Calculated properties

At the PET-MAD-S 1.6 (machine-learned potential) level, a Rh5Sc6Ge(0 0 1) slab [Immm] (20.5 Å thick) shows a surface energy per unit area of 1.77 J/m2.
According to PBEsol, the (110) surface of CsUAuTe3 [Cmcm] (12.5 Å film) has a surface energy per unit area of 0.41 J/m2.
According to LDA, PtCo2Si2 [P4/mbm] (remark: doubtful: it includes the strain energy of another functional's geometry) has a formation energy of -0.61 eV per atom.
At the PET-OMat-S (machine-learned potential) level, Rh6Mg5Te [Cmmm] shows a formation energy of -0.51 eV per atom.
At the r2SCAN level, a Ga2IrLa5(1 0 0) slab [Pbam] (11.9 Å thick) shows an average nearest-neighbor distance ⟨d_NN⟩ of 2.968 Å, a vertical distance between the film's topmost and bottommost nuclei of 10.93 Å and a shortest interatomic distance of 2.676 Å.
According to PET-OMat-S (machine-learned potential), Ni3PdCo2 [C2/m] has a formation energy of 0.04 eV per atom.
According to SevenNet-l3i5 (machine-learned potential), GaZn2NO2 [Cmc21] has a V/N of 12.2 Å³/atom.
At the SCAN+rVV10 level, the neutral mercury vacancy (VHg) (site 4 of 4) in ordered Mg0.125Hg0.5Zn0.375S [P3m1] (simulation box of 48 atoms) (remark: doubtful: the moment doesn't fit the electron count, so bands are partly filled on this k-mesh) shows a computed largest gap near E_F of 0.643 eV and a computed energy of the lowest unoccupied state relative to the highest occupied state of 0.000 eV.
At the HSE12s level, an InPdZr6(1 0 0) slab [I4/mmm] (8.8 Å thick) shows a computed band gap of 0.00 eV.
At the r²SCAN+SOC level, Au substituting for Mo in gamma-MoC [P-6m2] (1 in 18) shows a mean density of states in a window of roughly ±0.4 eV centred on E_F of 0.271 states/eV per atom.
According to HSE06, arsenic at the selenium position (AsSe) in a sheet of cobalt(II) selenide (site fraction 1/18) (remark: doubtful: the cells may differ in a second way, such as a distortion that only some of them made, so their differences needn't come from the stated change) has a vacuum work function of 4.64 eV.
According to HSE06, Bi11SnSe9O12 [Amm2] (remark: doubtful) has a highest spin moment of any atom of 0.000 Bohr magnetons.